Calculated properties

InGaZnO4 (P2/m), Al on Ga's site next to interstitial O, Ga and Zn ordered in rows, charge +1, spin 1/2, about Cs symmetry, nucleus: Al with 5 O at 1.81 to 1.95 Å, part of the defect, 1.95 Å from the atom with the most spin | r2SCAN on HSE06 geometries | ²⁷Al nuclear quadrupole coupling constant (NQCC) 1.45 MHz | local spin population from Voronoi analysis -0.002 electrons
SiGe (F-43m) with Al on 6.25% of the Si sites (1.5×10²¹ cm⁻³), ordered alloy, periodic array of neutral dopants, at the undoped r2SCAN lattice, no spin-orbit coupling | DFT (r2SCAN) (remark: not checked against measurements) | rigid-band EV − EF of the undoped host at the same hole density 0.451 eV | g(EF) of the undoped host in the rigid-band model at equal hole concentration 5.5e+21 per eV per cm³